DFT results

* CaYPdPt (space group F-43m): r²SCAN elastic constant (C11) 136 GPa, elastic constant (C12) 67.8 GPa, elastic constant (C44) 35.1 GPa
* calcium diselenite (space group Pbcn): r²SCAN field gradient Vzz (Ca) 1.13 ×10²¹ V/m², field gradient's asymmetry (Ca) 0.48, quadrupole coupling size (Ca) 1.11 MHz, highest NQR line (Ca) 0.233 MHz, field gradient Vzz (Se) -37.1 ×10²¹ V/m², field gradient's asymmetry (Se) 0.48
* Sr$_2$Rh$_3$CuAs$_4$ (space group P-4m2): r²SCAN mean Bader charge (Sr) 1.40 e, mean Bader charge (Rh) -0.46 e, mean Bader charge (Cu) 0.13 e, mean Bader charge (As) -0.39 e
* ScNbFe4 (space group F-43m): r²SCAN colour CIELAB (L*) 81, colour CIELAB (a*) 1, colour CIELAB (b*) 4, colour CIELAB (C*) 4